First-principles data

Formula & Symmetry & Theory & Formation energy [eV per atom] \\
\hline
Y$_{3}$Rh$_{9}$Sn$_{3}$As$_{2}$ & P$\bar{6}$2m & r²SCAN & -0.82 \\
La$_{2}$NiCu$_{3}$As$_{4}$ & P$\bar{4}$m2 & r²SCAN & -0.77 \\